RPBE on rescaled r²SCAN geometries predicts that a free-standing 1.21 nm diameter [2-1-10] nanowire of tungsten carbide [P-6m2, no. 187] (32 atoms per unit cell, composition W<sub>16</sub>C<sub>16</sub>) (remark: functionals differ widely on its moments; its moments gain little, and may vanish with more k-points) has a density of states at the Fermi level of 0.452 states/(eV atom).
PBEsol on rescaled r²SCAN geometries predicts that a free-standing 0.63 nm thick (0001) film of vanadium disilicide [P6<sub>2</sub>22, no. 180] (number of atomic layers N = 3) has a density of states at the Fermi level of 0.685 states/(eV atom).
r²SCAN on PBEsol geometries predicts that randomly placed Al atoms on Ir sites in iridium [Fm-3m, no. 225] (12.0 defects per 100 lattice sites) has a density of states at the Fermi level of 0.79 states/(eV atom).
r²SCAN on PBEsol geometries gives randomly placed P atoms on Ti sites in titanium [P6<sub>3</sub>/mmc, no. 194] (3.1 defects per 100 lattice sites) a density of states at the Fermi level of 0.87 states/(eV atom).
PBEsol on rescaled r²SCAN geometries predicts that a free-standing 1.23 nm thick (111) film of CoSi2 [Fm-3m] (12 atomic layers, both faces Si-terminated and cut 0.77 Å above the next Co layer, with 8.2 O atoms/nm² adsorbed in an ordered layer on the top face) has a N(E<sub>F</sub>) per atom of the conductor of 0.525 states/(eV atom).
r²SCAN on PBEsol geometries predicts that randomly placed Cl atoms on Ru sites in RuAl [Pm-3m] (6.1 per 100 lattice sites, or 12% of the Ru sites) (remark: many defects may have changed form on relaxing) has a density of states at the Fermi level of 0.50 states/(eV atom).
r²SCAN on PBEsol geometries gives randomly placed Al atoms on Rh sites in Rh [Fm-3m] (2.9 per 100 lattice sites) a density of states at the Fermi level of 1.1 states/(eV atom).
PBEsol + non-self-consistent spin-orbit coupling on rescaled r²SCAN geometries gives a free-standing 1.77 nm thick (001) film of niobium arsenide [I4<sub>1</sub>md, no. 109] (12-atomic-layer slab, asymmetric termination, ordered O adsorption on the Nb-terminated top side at a coverage of 8.3 × 10¹⁴ atoms/cm²) a N(E<sub>F</sub>) per atom of the conductor of 0.240 states/(eV atom).
RPBE on rescaled r²SCAN geometries gives a free-standing 0.8 nm diameter [100] nanowire of copper dialuminide [I4/mcm, no. 140] (21 atoms per unit cell, composition Al<sub>14</sub>Cu<sub>7</sub>) a density of states at the Fermi level of 0.317 states/(eV atom).
RPBE on rescaled r²SCAN geometries gives a free-standing 1.13 nm thick (110) film of aluminum [Fm-3m, no. 225] (number of atomic layers N = 8) a density of states at the Fermi level of 0.459 states/(eV atom).
DFT (PBEsol) gives a free-standing 1.31 nm diameter [110] nanowire of cobalt aluminide [Pm-3m, no. 221] (48 atoms per unit cell, composition Al<sub>24</sub>Co<sub>24</sub>) a density of states at the Fermi level of 0.563 states/(eV atom).
RPBE on rescaled r²SCAN geometries gives a free-standing 1.75 nm thick (100) film of tungsten [Im-3m, no. 229] (number of atomic layers N = 11) a density of states at the Fermi level of 0.711 states/(eV atom).
DFT (PBEsol) gives randomly placed interstitial N atoms in titanium disilicide [Fddd, no. 70] (11.9 defects per 100 lattice sites) (remark: a cell changed shape, which a film might not allow) a density of states at the Fermi level of 0.42 states/(eV atom).
RPBE on rescaled r²SCAN geometries gives a free-standing 1.84 nm thick (010) film of nickel monosilicide [Pnma, no. 62] (number of atomic layers N = 11) a density of states at the Fermi level of 0.390 states/(eV atom).
r2SCAN meta-GGA gives a free-standing 1.12 nm thick (10-10) film of molybdenum phosphide [P-6m2, no. 187] (8-atomic-layer slab, asymmetric termination, ordered F adsorption on the P-terminated top side at a coverage of 9.7 × 10¹⁴ atoms/cm²) a N(E<sub>F</sub>) per atom of the conductor of 0.529 states/(eV atom).
RPBE on rescaled r²SCAN geometries predicts that a free-standing 0.55 nm diameter [110] nanowire of gold [Fm-3m, no. 225] (4 atoms per period) has a density of states at the Fermi level of 0.305 states/(eV atom).
PBEsol on rescaled r²SCAN geometries predicts that a free-standing 0.64 nm thick (0001) film of ruthenium metal [P6<sub>3</sub>/mmc, no. 194] (number of atomic layers N = 3) has a density of states at the Fermi level of 0.928 states/(eV atom).
DFT (PBEsol) gives randomly placed P atoms on Si sites in MoSi2 [I4/mmm] (3.2 per 100 lattice sites, or 5% of the Si sites) a density of states at the Fermi level of 0.15 states/(eV atom).
PBEsol on rescaled r²SCAN geometries predicts that a free-standing 0.44 nm diameter [100] nanowire of molybdenum [Im-3m, no. 229] (3 atoms per period) (remark: partly reconstructed from the ideal cut) has a density of states at the Fermi level of 1.13 states/(eV atom).
r²SCAN on rescaled PBEsol geometries predicts that a free-standing 0.69 nm thick (110) film of platinum [Fm-3m, no. 225] (number of atomic layers N = 5) has a density of states at the Fermi level of 2.15 states/(eV atom).
DFT (PBEsol) gives randomly placed interstitial O atoms in titanium trialuminide [I4/mmm, no. 139] (D0₂₂ structure, 12.0 defects per 100 lattice sites) a density of states at the Fermi level of 0.47 states/(eV atom).
RPBE on rescaled r²SCAN geometries predicts that a free-standing 0.41 nm thick (110) film of RuSi [Pm-3m] (2 atomic layers) has a density of states at the Fermi level of 0.729 states/(eV atom).
PBEsol on rescaled r²SCAN geometries predicts that a free-standing 0.46 nm diameter [100] nanowire of Al3Sc [Pm-3m] (4 atoms per repeat, as Al3Sc) has a density of states at the Fermi level of 1.38 states/(eV atom).
r²SCAN on PBEsol geometries predicts that randomly placed O atoms on N sites in titanium mononitride [Fm-3m, no. 225] (concentration 24% on the nitrogen sublattice, 12.0 per 100 sites overall) has a density of states at the Fermi level of 0.43 states/(eV atom).
r²SCAN on PBEsol geometries gives randomly placed Si atoms on Ni sites in trinickel silicide [Pm-3m, no. 221] (concentration 8% on the nickel sublattice, 5.8 per 100 sites overall) a density of states at the Fermi level of 0.60 states/(eV atom).
LDA on PBEsol geometries predicts that randomly placed Ni vacancies in NiAl [Pm-3m] (6.1 per 100 lattice sites, or 12% of the Ni sites) has a density of states at the Fermi level of 0.38 states/(eV atom).
PBEsol + non-self-consistent spin-orbit coupling on rescaled r²SCAN geometries predicts that a free-standing 1.06 nm thick (110) film of AlIr [Pm-3m, no. 221] (number of atomic layers N = 5) has a density of states at the Fermi level of 0.363 states/(eV atom).
LDA on PBEsol geometries gives randomly placed Ni atoms on Si sites in nickel disilicide [Fm-3m, no. 225] (concentration 9% on the silicon sublattice, 5.8 per 100 sites overall) a density of states at the Fermi level of 0.29 states/(eV atom).
LDA on PBEsol geometries gives amorphous W65P35 (melt-quenched) (remark: a learned potential made the glass) a density of states at the Fermi level of 0.56 states/(eV atom).
r2SCAN meta-GGA predicts that a free-standing 0.55 nm diameter [100] nanowire of trimolybdenum silicide [Pm-3n, no. 223] (8 atoms per unit cell, composition Mo<sub>6</sub>Si<sub>2</sub>) (remark: magnetic here, unlike the bulk, perhaps spuriously) has a density of states at the Fermi level of 0.458 states/(eV atom).
DFT (PBEsol) gives antisite disorder in AlMo<sub>3</sub> [Pm-3n, no. 223] (chemical long-range order 0.00 on a scale from 0 for random to 1 for ordered) a density of states at the Fermi level of 0.69 states/(eV atom) and an excess energy per atom over the defect-free crystal of 0.263 eV/atom.
r²SCAN on PBEsol geometries predicts that randomly placed Si atoms on Ta sites in tantalum monocarbide [Fm-3m, no. 225] (concentration 6% on the tantalum sublattice, 2.9 per 100 sites overall) has a density of states at the Fermi level of 0.26 states/(eV atom).